{"compound": "K₂La₂SiC₃O₁₂", "space_group": "Pm", "method": "GGA-PBEsol", "electron effective mass m* [mₑ]": 1.01}
{"compound": "Ti₃MoSi₂C₆", "space_group": "C2", "system": "-1% biaxial strain in the (001) plane", "method": "r²SCAN", "average volume per atom [Å^3/atom]": 12}
{"compound": "ordered W₀.₅Mo₀.₅Ge₀.₅Si₁.₅", "space_group": "P4mm", "system": "-1% biaxial strain in the (001) plane", "method": "LDA", "density of states within about 0.2 eV of the Fermi energy [states/eV per atom]": 0.129, "strain energy [meV per atom]": 4.392, "average in-plane normal stress (+ tensile, − compressive) [GPa]": -5.151}
{"compound": "Ni₃Ag₂CuSn₂", "space_group": "Pmm2", "system": "+3% biaxial strain in the (001) plane", "method": "r²SCAN", "density of states within about 0.2 eV of the Fermi energy [states/eV per atom]": 0.459, "strain energy [meV per atom]": 2.953, "average in-plane normal stress (+ tensile, − compressive) [GPa]": 1.032}